Simulation summary

We ran r2SCAN+rVV10 on the reaction O-AlMe(OiPr)* + NH3 → O-AlMe(NH2)* + iPrOH (co-reactant's ligand exchange; following O-H* + AlMe2(OiPr) → O-AlMe(OiPr)* + CH4; the grafted Al is bonded to one O and one OH of the surface) on α-cristobalite SiO2(101) slab with 4.9 single Si–OH groups per square nanometer of surface (calculated in a cell of 1.63 square nanometers) and found that its highest occupied orbital energy E_HOMO of the unreacted slab (vacuum level at zero) is -6.75 eV, its vacuum-aligned lowest empty level of the slab before the surface reaction is -1.47 eV and its change in outward dipole moment per cell from the initial surface to the transition state is 0.45 e Å. We ran r2SCAN+rVV10 on Re on As's site in monoclinic As2Se3 (P21/c) (on the 4e site with 3 Se neighbours at a mean 2.43 Å) and found that its nearest-neighbor Re-Se distance (charge state 0) is 2.31 Å, its Re displacement from the ideal lattice site, charge state 0 is 0.74 Å, its nearest-neighbor Re-As distance (charge state -1) is 2.41 Å, its Re displacement from the ideal lattice site, charge state -1 is 0.72 Å, its nearest-neighbor Re-As distance (charge state -2) is 2.40 Å and its Re displacement from the ideal lattice site, charge state -2 is 0.63 Å.